First-principles data

PBE gives a 2D form of Zr4Te3SSe4 (remark: doubtful: the cell and its end members may not have kept one structure) an E_mix (reference: ZrSSe and ZrTeSe sheets of the same type) of 3.458 meV per atom.
PBE predicts that a 2D form of Zr2TeSSe2 (remark: doubtful: the cell and its end members may not have kept one structure) has an E_mix (reference: ZrSSe and ZrTeSe sheets of the same type) of 4.426 meV per atom.